We ran ωB97M-V//ωB97X-D3(BJ) on the gas-phase dissociation AlMe(NiPr2)⁺ → AlMe + NiPr2⁺ (rearranged) (remark: not checked against measurements) and found that its dissociation energy (T = 0 K) is 1.42 eV. When a top Mg atom (originally bonded to 5 F) carrying 1 en (en = ethylenediamine) on (110) MgF2 surface (cell area 1.58 nm²) is calculated with r²SCAN+rVV10, the net Bader charge on the Mg atom is 1.78 e, the total Bader charge of the ligands is 0.07 e, the outward relaxation of the Mg atom is 0.10 Å, the shortest Mg-surface bond distance, d_min is 1.97 Å and the number of surface atoms still bonded to the Mg atom is 5. We ran r²SCAN+rVV10 on the reaction 1/2 S2(g) → S(surface) on initially unpassivated iridium (100) surface with sulfur adsorbed to an areal density of 3.4 atoms/nm² (cell area 1.18 nm²) (remark: this method missed its lab check) and found that its avg. reaction energy, zero to current coverage is -3.85 eV and its average reaction energy from 0.9 per nm² to this coverage is -3.86 eV. We ran RPBE ΔSCF on r²SCAN+rVV10 geometries on a Cl atom (bonded to Ta of the surface; one of 2 alike) of reacted SOCl2 (split into OS (on Ta) and 2 × Cl (on Ta)) on bare, distorted (100) surface of cubic TaN (0.65 nm⁻² coverage) (remark: not checked against measurements; the thin slab distorts; the surface is metastable, as it has a lower form; the slab is probably too thin, so it may be 0.4 eV off; other products may be lower) and found that its Cl 2p3/2 BE shift (after adding the work function of the surface without adsorbates, reference: Cl attached to S in SOCl2 vapor) is -4.82 eV. We ran binary-encounter-Bethe (BEB) theory on G0W0 levels//ωB97X-D3(BJ) on gaseous SiH2(SMe2) (name: (dimethyl sulfide)dihydridosilicon) (remark: not checked against measurements) and found that its electron-impact total ionization cross section (TICS) at 50 eV is 15.1 Å², its electron-impact total ionization cross section (TICS) at 70 eV is 15.2 Å², its electron-impact total ionization cross section (TICS) at 100 eV is 14.2 Å², its electron-impact total ionization cross section (TICS) at 200 eV is 10.6 Å², its electron-impact total ionization cross section (TICS) at 500 eV is 5.95 Å² and its electron-impact total ionization cross section (TICS) at 1000 eV is 3.54 Å². When the reaction of HfCl4 with CH3SH to form Hf(CH3S)Cl3 and HCl in the gas phase is calculated with transition-state theory with Eckart tunneling on PW6B95-D3(BJ)//ωB97X-D3(BJ) (remark: the same calculation in ωB97M-V missed its lab check on rates), the log10 of the high-pressure-limit rate constant (cm³ molecule⁻¹ s⁻¹) at 100 °C is -22.1, the log10 of the high-pressure-limit rate constant (cm³ molecule⁻¹ s⁻¹) at 200 °C is -20.4, the log10 of the high-pressure-limit rate constant (cm³ molecule⁻¹ s⁻¹) at 300 °C is -19.2 and the log10 of the high-pressure-limit rate constant (cm³ molecule⁻¹ s⁻¹) at 400 °C is -18.3. We ran r²SCAN+rVV10 on the band of the C-C stretch of CH3 bonded to C (mixed with the rock of CH2 bonded to C and Ru; the higher in wavenumber of 2 such; one mode per cell) at the reacting site after the step Ru(dmbd)(CO)3 → Ru(dmbd)(CO)2* + CO* (dmbd = 2,3-dimethylbutadiene) on pristine Mo(110) (simulation cell of 1.1 nm²) (remark: not checked against measurements; the product may have lower forms) and found that its absolute IR intensity A per cell (E-field perpendicular to the surface) is 0.0 km/mol. When gaseous SbCl2(NHMe) (name: dichloro(methylamido)antimony) is calculated with binary-encounter-Bethe (BEB) theory on Hartree-Fock orbitals with an ωB97M-V threshold (remark: this method missed its lab check), the maximum total ionisation cross section by electron impact is 15.4 Å². When Si DB with Si_2O backbonding near the HfO2/Si(001) interface (0.4 Å into the Si from interface 1, the upper (001) face of Si against HfO2, total charge 0, reaction: Si-H + NH3 → Si-NH2 + H2) is calculated with r²SCAN + transition-state theory with a kT/h prefactor (remark: one path at one site in one model; not checked against measurements), the log10 of the ZPE-corrected forward rate constant in s⁻¹ at 125 °C is -4.8 and the log10 of the ZPE-corrected forward rate constant in s⁻¹ at 400 °C is 2.7. We ran r2SCAN meta-GGA on a Ga dangling bond (backed by three N) with added SH near the interface of SiO2 on the polar faces of GaN (0.7 Å into the GaN from interface 1, the Ga face, (0001), of GaN against SiO2) (remark: one site in one model; the site was built around H, so may be tight; a lower structure may be missing; a nearby site is lower; a lower state of another sort isn't counted; its depth differs with its charge; not checked against measurements) and found that its binding energy with respect to a gas-phase SH radical, positive when bound, with charge q = +1 before and after is 0.92 eV. When an O atom (neighbours Ga at 1.87 Å (which has 4 O), Zn at 1.90 Å (4 O), Zn at 2.03 Å (4 O); 3.64 Å from the defect) at an O vacancy (charge 0; the missing O was bonded to 1 Ga and 2 Zn; nearest metals Zn at 1.3 Å, Ga at 1.6 Å, Zn at 2.2 Å, Zn at 3.4 Å and Ga at 3.4 Å) in amorphous GaZnO_x (Ga/Zn = 1/2) (smeared by 1 eV, energy axis anchored to the peak position measured for ZnO) is calculated with LAK with a full core hole on r²SCAN geometries (remark: not checked against measurements; a learned potential made the glass), the maximum cross-section σ_max of the 1st of 3 O K-edge absorption peaks is 1.07 Mb, the peak absorption cross section at the oxygen K edge (2nd peak out of 3) is 0.90 Mb and the O K-edge XAS peak height (absolute cross section, 3rd of 3 peaks) is 0.41 Mb. We ran r2SCAN meta-GGA on hydrogen trapped by the silicon vacancy in Ti5Si3 (space group P63/mcm) (H in 3-fold Ti coordination) and found that its H Bader charge is -0.78 e and its V_Bader(H) is 7.7 Å3. When a surface O atom (bonded to 2 Hf, and to C of the adsorbate; 0.9 Å below the adsorbate-free surface's top heavy atom) beside intact adsorbed CH2 on hydroxylated monoclinic HfO2 (-111) facet with 2.3 terminal OH and 2.3 μ-OH groups per nm² (0.76 nm⁻² coverage) is calculated with r²SCAN ΔSCF on r²SCAN+rVV10 geometries (remark: its lab check passed, but had no case like this; at best metastable, as a reacted form is lower; a bond of the surface opens), the O 1s core-level binding energy (CLBE, from the surface's pre-adsorption vacuum level, aligned to one measured peak) is 536.41 eV, the ΔBE(O 1s) vs. the substrate peak is 1.20 eV, the initial-state contribution to the substrate-referenced oxygen 1s binding-energy shift is 0.92 eV and the final-state term of ΔEB(O 1s) relative to the substrate peak is 0.28 eV. We ran HSE06 ΔSCF on r²SCAN+rVV10 geometries on a C atom (in C12H21O5Ti; bonded to 3 C and Ti; C-C 1.46 to 1.53 Å, C-Ti 2.18 Å) of the adsorbed product of the step O-Ti(C5Me5)(OMe)2* + O3 → O-Ti(OMe)2(C5Me5O3)* (earlier: Ti(C5Me5)(OMe)3 binds at O-H and loses OMe as MeOH) on α-cristobalite SiO2 (101) with silanol number αOH = 4.9 nm⁻² (single silanols) (0.61 nm⁻² coverage) (remark: not checked against measurements; the product may have lower forms) and found that its core-level C 1s binding-energy shift (relative to C bonded to 3 C and Ti in gaseous Ti(C5Me5)(OMe)3) is -0.03 eV. We ran rev-vdW-DF2 on the band of the antisymmetric deformation of GeH3 bonded to Ge (2 modes per cell) at the reacting site after the step GeH4(g) → GeH3* + H* (at two bonded surface atoms (bare Ge and bare Ge)) on otherwise H-saturated Si(110) surface (simulation cell of 1.3 nm²) (remark: the product may have lower forms) and found that its intensity-weighted ⟨ν̃_harm⟩ is 844 cm-1. When an In atom (bonded to 5 O; to 4 O without the defect; 3.35 Å from the defect) at an O vacancy with one H 3.1 Å away (charge -1; as H on metal; the missing O was bonded to 3 Ga; the metals nearest to the vacant site are Ga at 1.6 Å, Ga at 2.3 Å, Ga at 2.6 Å, Ga at 3.0 Å and Zn at 3.2 Å) in amorphous In-Ga-Zn oxide (In:Ga:Zn = 1:4:1) is calculated with LAK on r²SCAN geometries (remark: such values missed their lab check, which had only other elements; a learned potential made the glass; it may ionize in a larger cell; metals trap two of the electrons, and in HSE06 such forms are almost never as stable as charge +1; includes a lasting rearrangement of the glass), the C_Q(¹¹⁵In) is -133 MHz. When the aqueous cleavage of the Si-O bond of SiF-O at a corner of the prism Si6O9, on the edge between its two triangles, whose other corners bear H (a cluster model of SiO2) by water (helped by H3PO4) (3 further explicit waters, etchant at 1 mol/L, associative path) is calculated with LC-ωPBE-D3(BJ)/SMD//B3LYP-D4 (remark: this method missed its lab check), the ΔG‡ at 25 °C (maximum rise in G from the reactants or any prior minimum) is 62.6 kJ/mol and the base-10 logarithm of the per-bond Eyring rate in s⁻¹ at 25 °C and an etchant concentration of 1 mol L⁻¹ is 1.8. When a Cl atom (bonded to Ge of the surface) of the adsorbed product of the step SiCl3* → SiCl2* + Cl* (earlier: Si2Cl6 dissociates at its bond to SiCl3; SiCl3 = trichlorosilyl) on bare (100)-oriented germanium surface with asymmetric dimers in a primitive (2×2) pattern (0.78 nm⁻² coverage) is calculated with HSE06 ΔSCF on r²SCAN+rVV10 geometries (remark: not checked against measurements; the product may have lower forms), the Cl 2p3/2 BE shift (reference: Cl attached to Si in Si2Cl6 vapor) is -3.45 eV. We ran r²SCAN ΔSCF on r²SCAN+rVV10 geometries on a Pt atom (in C8H13Pt; bonded to 3 C, and to Ge of the surface) of reacted Pt(MeCp)Me3 (split into C8H13Pt (on Ge and Si) and CH3 (on Si)) on clean p(2×2)-reconstructed Si0.5Ge0.5(100) surface with asymmetric dimers (0.82 nm⁻² coverage) (remark: not checked against measurements; one random arrangement of the alloy; other products may be lower; less sure, as electrons probably drifted into a level that the hole pulls down; less sure for a transition metal in a compound) and found that its core-level Pt 4f7/2 binding-energy shift (relative to Pt bonded to 8 C in gaseous Pt(MeCp)Me3) is -1.10 eV and its final-state (screening) part of the Pt 4f7/2 shift (relative to Pt bonded to 8 C in gaseous Pt(MeCp)Me3) is -2.07 eV. When an H on metal at an O vacancy holding two H (charge 0) in a-InGaZnO (In:Ga:Zn = 4:1:1) is calculated with HSE06 on r²SCAN geometries (remark: such values missed their lab check, which had only other elements; a learned potential made the glass; some sites include a lasting rearrangement of the glass), the ²H C_Q magnitude (mean of 14 sites) is 0.053 MHz, the minimum magnitude of the ²H quadrupolar coupling constant C_Q over 14 sites is 0.017 MHz, the ²H quadrupole coupling e²qQ/h (C_Q), largest magnitude among 14 sites is 0.079 MHz, the 1σ width of the distribution of ²H quadrupolar coupling (C_Q) magnitudes over 14 sites is 0.019 MHz, the ²H quadrupole coupling constant magnitude C_Q averaged over the 7 sites where the ²H bonds to 2 In is 0.061 MHz and the ²H quadrupole coupling constant magnitude C_Q averaged over the 3 sites where the ²H bonds to 3 In is 0.029 MHz. When the reaction O-H* + Al2Cl6 → O-Al2Cl5* + HCl (first ligand exchange) on hydroxylated α-Al2O3(0001), with 15.3 bridging OH per nm² (simulation cell of area 1.37 nm²) is calculated with r²SCAN+rVV10 (remark: not checked against measurements), the reaction energy from separated reactants to separated products at the most favorable site found is -2.67 eV. When Fe_Si at the Si core of the Lomer edge dislocation in SiC (space group F-43m) (Burgers vector 1/2⟨110⟩, line along ⟨110⟩, glide plane (001), core structure: 5/7 ring, one defect per 12.3 Å of line) is calculated with HSE06 on r²SCAN geometries (remark: the same calculation in r2SCAN missed its lab check in Si; the crystal between the cell's cores is strongly sheared), the defect–dislocation binding energy at EF = EV + 0.34 eV, positive for attraction is 1.11 eV and the defect–dislocation binding energy at EF = EV + 2.18 eV, positive for attraction is 1.10 eV. We ran ωB97X-D3(BJ) on the reactant complex of the gas-phase abstraction Ru(dmbd)(CO)3 + O → Ru(CH3C(CH2)C(CH2)CH2)(CO)3 + OH (triplet; dmbd: 2,3-dimethylbutadiene) and found that its entropy change from the isolated reactants at 298 K and 1 bar is -101.0 J/(mol K), its additional inter-reactant Ru–O bond distance is 1.89 Å, its Mayer bond order (MBO) of the additional Ru–O bond linking the reactants is 1.10, its sum of Hirshfeld atomic charges Σq over the fragment from reactant 1 is 0.31 e and its integrated spin density on the atoms of reactant 1 is 1.02. We ran r2SCAN meta-GGA on an O vacancy near the interface of amorphous HfO2 on amorphous SiO2 (model 2) (1.8 Å into the amorphous HfO2 from interface 1, total charge 0, reaction: among the atoms of the O vacancy + H2, a step that breaks Hf-O, Hf-O, Hf-H, Hf-H, Hf-O and Hf-O and forms Hf-H, Hf-H, Hf-O and Hf-H) (remark: one path at one site in one model; a more direct path may be much lower; not checked against measurements) and found that its forward activation energy is 0.50 eV and its reverse activation energy is 1.26 eV. When an In atom (bonded to 5 O; 2.67 Å from the defect) at an O vacancy (charge +2; the missing O was bonded to 2 In and 2 Zn; nearest metals In at 2.4 Å, In at 2.7 Å, Zn at 2.7 Å, Zn at 2.7 Å and Zn at 2.7 Å) in amorphous InZnO_x (In/Zn = 1/1) is calculated with r2SCAN meta-GGA (remark: such values missed their lab check, which had only other elements; a learned potential made the glass), the C_Q(¹¹⁵In) is -214 MHz and the quadrupolar asymmetry is 0.41. We ran r²SCAN on HSE06 geometries on Hg replacing Ge (HgGe) in rutile GeO2 (space group P42/mnm) (charge -1, spin 1/2, about D2h symmetry) and found that its N↑ − N↓ summed over all Ge atoms is -0.01 electrons, its N↑ − N↓ summed over all Hg atoms is 0.30 electrons and its N↑ − N↓ summed over all O atoms is 0.71 electrons. We ran r2SCAN meta-GGA on an H atom (of a hydroxyl; nearest O at 0.991 and 1.56 Å; its O has Ga at 1.92 Å (which has 4 O), Ga at 2.13 Å (5 O), In at 2.42 Å (6 O)) at interstitial H (charge -1; as a hydroxyl; nearest metals Ga at 2.4 Å, Ga at 2.5 Å, Ga at 2.6 Å, Ga at 2.6 Å and In at 2.8 Å) in amorphous InGaO_x (In/Ga = 1/2) (remark: such values missed their lab check, which had only other elements; a learned potential made the glass; metals trap two of the electrons, and in HSE06 such forms are almost never as stable as charge +1; includes a lasting rearrangement of the glass) and found that its C_Q(²H) is 0.203 MHz and its quadrupolar asymmetry is 0.09. When an N atom (in C2H8AlN2; bonded to H, N and Al; accepting 2 H bonds from N, donating an H bond to N) of the adsorbed product of the step N-AlEt2* + N2H4 → N-AlEt(NHNH2)* + C2H6 (earlier: AlEt3 monomer binds at N-H and loses Et as C2H6) on AlN(10-10), with one NH2 on each top Al and one H on each top N (coverage 1.08 per nm²) is calculated with r²SCAN ΔSCF on r²SCAN+rVV10 geometries (remark: not checked against measurements; the product may have lower forms), the ΔBE(N 1s) vs. N bonded to 2 H and N in N2H4(g) is -3.72 eV, the N 1s chemical shift in the initial-state approximation, referenced to nitrogen bonded to 2 H and one N in the free N2H4 molecule is -1.36 eV and the final-state contribution to the N 1s core-level shift relative to N bonded to 2 H and N in gas-phase N2H4 is -2.36 eV. We ran r2SCAN meta-GGA on an extra Ni atom in amorphous MgAl2O4 (charge +1, mean over cells) (remark: a learned potential made the glass) and found that its Ni Bader charge, initial configuration of migration is 0.66 e, its net magnetic moment (spin) before the hop is 1 μB, its nearest-neighbour distance of Ni in the initial state of migration is 2.00 Å and its initial-state strain energy of the glass matrix for migration is 0.80 eV. We ran ωB97M-V//ωB97X-D3(BJ) on the gas-phase dissociative electron attachment e⁻ + Y(iPr-fmd)3 → Y(iPr-fmd)2⁻ + iPr-fmd (iPr-fmd: N,N'-diisopropylformamidinato) (remark: not checked against measurements; a ground state's spin is unsure) and found that its thermochemical threshold at 0 K is 5.51 eV. We ran r²SCAN+rVV10 on vacancy-compensated Y-doped Hf0.75Zr0.25O2 in the antipolar Pbca structure, 12.5% Y on cation sites, 3.12% V_O on O sites (fully relaxed, single Hf21Zr7Y4O62 SQS) and found that its mean Y charge state from Bader partitioning, positive for electron loss is 2.25 e, its mean Hf charge state from Bader partitioning, positive for electron loss is 2.72 e, its mean Zr charge state from Bader partitioning, positive for electron loss is 2.68 e and its mean O charge state from Bader partitioning, positive for electron loss is -1.37 e. When a Zn atom (bonded to 4 O and 1 H; to 4 O without the defect; 2.01 Å from the defect) at an O vacancy holding one H (charge -1; as H on metal; the missing O was bonded to 1 Ga and 3 Zn; nearest metals Zn at 1.6 Å, Zn at 1.8 Å, Ga at 1.9 Å, Zn at 2.0 Å and In at 3.4 Å) in non-crystalline InGaZnO4 is calculated with LAK on r²SCAN geometries (remark: such values missed their lab check; a learned potential made the glass; metals trap two of the electrons, and in HSE06 such forms are almost never as stable as charge +1; the sign means little, as η is near 1), the ⁶⁷Zn NMR quadrupolar coupling parameter C_Q is 21.2 MHz.